DFT results

Task: estimate the DFT-PBEsol result for PtHfSi [F-43m].
Answer: formation enthalpy -1.05 eV/atom